Simulation summary

ordered In0.5Al0.5P0.25Sb0.75 (R3m), -2% equibiaxial strain in (0001) / AM05 / cell volume per atom 29.1 Å^3/atom